Computed values

crystal & space group & case & method & remark & result & lab value \\
\hline
w-boron nitride & - & -1.5% uniaxial strain along [0001] & GGA-PBEsol & - & conduction-band effective mass 0.40 m_e & - \\
KGdIr2S6 & P4/mmm & at 4 GPa & r²SCAN & doubtful: the run may have ended in a false, metastable or unconverged electronic or spin state & average DOS within approximately ±0.2 eV of the Fermi level 0.655 states/eV per atom; spin polarization near EF 7.47 % & - \\
monoclinic PdPt3Ge2Si2 & Pm, monoclinic & on the lattice of PdNi3Ge2Si2 & GGA-PBE & - & average DOS within approximately ±0.2 eV of the Fermi level 0.217 states/eV per atom & - \\
WTi3Se5TeS2 & P3m1 & +4.5% shear strain between [1-100] and [0001] & vdW-DF & - & average DOS within approximately ±0.4 eV of the Fermi level 0.368 states/eV per atom & - \\
Ga2AlAs3 & I-4m2 & +2% biaxial strain in the (001) plane & r²SCAN & - & calculated Eg (direct) 1.068 eV & - \\
hcp Zn & P63/mmc & +2% uniaxial strain along [0001] & GGA-PBE & - & lattice parameter a 2.630 Å; unit cell dimension c 5.219 Å; theoretical density 6.944 g/cm^3; average distance from each atom to its closest neighbor 2.630 Å; distance from zinc to the closest atom in its first coordination shell 2.630 Å; longest Zn bond length in the first coordination shell 3.019 Å & unstrained Zn (P63/mmc): density = 7.133 g/cm³ (at STP); unstrained Zn (hcp, P63/mmc): a = 2.664, c = 4.945 Å (298 K) \\
monoclinic ordered YScAl0.5In0.5As3 & P2/m, monoclinic & - & r²SCAN & - & formation energy per atom -1.09 eV/atom & - \\
tetragonal GeBiSbTe4 & I-4m2, tetragonal & at 2 GPa & PET-OMat-S (machine-learned potential) & - & mean atomic volume 31.7 A^3/atom & - \\